formula, symmetry, system, functional, remark, result
zirconium(III) nitride, "Fm3̄m, no. 225", "Sn dopant on a N site, rich limits from the elemental reference phases or the onset of spontaneous vacancy formation, neglecting secondary compound phases", DFT-r2SCAN, not checked against measurements, "solution energy (Zr-rich, Sn from bulk Sn) 6.71 eV; solution energy (N-rich, Sn from bulk Sn) 8.93 eV"
first transition state in the aqueous cleavage of the Si-O bond of Si(OCH3)2(CH=CH2)-OCH3 by OH⁻, -, "3 further explicit waters, etchant at 1 mol/L, associative path; at this point: Si-O forms", ωB97M-V/SMD//B3LYP-D4, -, Si-O Wiberg bond order (bond to the leaving group) 0.70; intrinsic atomic orbital charge on the central Si 1.76 e; intrinsic atomic orbital charge on the leaving O -0.72 e; Si-O Wiberg bond order (forming bond) 0.16